DFT results

formula, space group, case, method, remark, result
InVP2Cl2, "Cm, monoclinic", -, LDA, doubtful, formation energy -0.5 eV/atom
Pb3C2Ge, "Imm2, orthorhombic", -, PBE, doubtful: it includes the strain energy of another functional's geometry, formation energy 1.1 eV/atom
In2Ga2SSe3, "P3m1, trigonal", +2% biaxial strain in the (0001) plane, PBE+D3(BJ), -, lowest optical phonon at the zone centre (negative if imaginary) 20.60 cm⁻¹
ordered Sn0.5Ge0.5, "P63mc, hexagonal", -, PBEsol, -, formation energy 0.0 eV/atom